amorphous silicon lanthanum aluminum oxynitride (La/(Si+La+Al) = 0.3, Al/(Si+La+Al) = 0.05, N/(N+O) = 0.19) by r2SCAN+rVV10 (remark: a learned potential made the glass) => mass density ρm 3.973 g/cm³, Young's modulus (Y) 86.2 GPa, cation coordination number (mean) 4.91, average distance between bonded atoms 2.044 angstrom, energy of formation ΔEf -2.86 eV per atom
a-Te0.44S0.37Ge0.19 by r2SCAN+rVV10 (remark: a learned potential made the glass) => mass density ρm 4.260 g/cm³, Young's modulus (Y) 17.8 GPa, average number of nearest neighbors per atom 2.44, average distance between bonded atoms 2.459 angstrom, energy of formation ΔEf -0.0978 eV per atom
amorphous silicon aluminum yttrium oxynitride (Al/(Si+Al+Y) = 0.29, Y/(Si+Al+Y) = 0.06, N/(N+O) = 0.2) by a learned potential => ρ_mass 2.742 g/cm³, number density of atoms 76.65 atoms/nm³, mean coordination number (CN) of cations 4.205
a-Si0.55Al0.27B0.11Ti0.07O1.81 by r2SCAN+rVV10 (remark: a learned potential made the glass) => mass density ρm 2.463 g/cm³, Young's modulus (Y) 75.1 GPa, cation coordination number (mean) 4.04, average distance between bonded atoms 1.666 angstrom, energy of formation ΔEf -2.96 eV per atom
a-Hf0.54Si0.37Al0.09O1.96 by r2SCAN+rVV10 (remark: a learned potential made the glass) => mass density ρm 6.159 g/cm³, Young's modulus (Y) 111 GPa, cation coordination number (mean) 5.18, average distance between bonded atoms 1.939 angstrom, energy of formation ΔEf -3.36 eV per atom
a-Hf0.36La0.26Si0.26Ti0.12O1.87 by r2SCAN+rVV10 (remark: a learned potential made the glass) => mass density ρm 6.168 g/cm³, Young's modulus (Y) 93.5 GPa, cation coordination number (mean) 5.81, average distance between bonded atoms 2.129 angstrom, energy of formation ΔEf -3.50 eV per atom
a-Sn0.69Ga0.31O1.84 by r2SCAN+rVV10 (remark: a learned potential made the glass) => mass density ρm 6.247 g/cm³, Young's modulus (Y) 132 GPa, cation coordination number (mean) 5.56, average distance between bonded atoms 2.024 angstrom, energy of formation ΔEf -1.81 eV per atom
Fe0.65P0.18Zr0.12Co0.05 amorphous alloy by r²SCAN (remark: a learned potential made the glass) => mass density ρm 7.077 g/cm³, average number of nearest neighbors per atom 12.1, average distance between bonded atoms 2.638 angstrom, energy of formation ΔEf -0.237 eV per atom
a-Ta0.54Al0.21W0.19Ti0.06O2.35 by r2SCAN+rVV10 (remark: a learned potential made the glass) => mass density ρm 6.151 g/cm³, Young's modulus (Y) 72.8 GPa, cation coordination number (mean) 5.16, average distance between bonded atoms 1.895 angstrom, energy of formation ΔEf -2.87 eV per atom
amorphous Si78Y22 oxynitride with 7% N by a learned potential => ρ_mass 2.924 g/cm³, number density of atoms 70.68 atoms/nm³, mean coordination number (CN) of cations 4.505
amorphous Ge28Te62Se10 by r2SCAN+rVV10 (remark: a learned potential made the glass) => mass density ρm 5.264 g/cm³, Young's modulus (Y) 18.9 GPa, average number of nearest neighbors per atom 2.62, average distance between bonded atoms 2.641 angstrom, energy of formation ΔEf 0.0289 eV per atom
a-Te0.39Se0.38Ge0.12Sn0.11 by r2SCAN+rVV10 (remark: a learned potential made the glass) => mass density ρm 5.125 g/cm³, Young's modulus (Y) 18.8 GPa, average number of nearest neighbors per atom 2.57, average distance between bonded atoms 2.617 angstrom, energy of formation ΔEf -0.0955 eV per atom
a-Sn0.68Zn0.14Hf0.12Ge0.06O1.86 by r2SCAN+rVV10 (remark: a learned potential made the glass) => mass density ρm 6.724 g/cm³, Young's modulus (Y) 125 GPa, cation coordination number (mean) 5.73, average distance between bonded atoms 2.053 angstrom, energy of formation ΔEf -1.97 eV per atom
a-Se0.39Te0.36Ge0.25 by r2SCAN+rVV10 (remark: a learned potential made the glass) => mass density ρm 4.828 g/cm³, Young's modulus (Y) 18.2 GPa, average number of nearest neighbors per atom 2.52, average distance between bonded atoms 2.514 angstrom, energy of formation ΔEf -0.0772 eV per atom
a-Zr0.36Al0.26La0.26Ti0.12O1.74 by r2SCAN+rVV10 (remark: a learned potential made the glass) => mass density ρm 5.037 g/cm³, Young's modulus (Y) 107 GPa, cation coordination number (mean) 6.02, average distance between bonded atoms 2.174 angstrom, energy of formation ΔEf -3.55 eV per atom
a-Te0.42Ge0.24Se0.24As0.1 by r2SCAN+rVV10 (remark: a learned potential made the glass) => mass density ρm 4.945 g/cm³, Young's modulus (Y) 18.4 GPa, average number of nearest neighbors per atom 2.61, average distance between bonded atoms 2.557 angstrom, energy of formation ΔEf -0.0161 eV per atom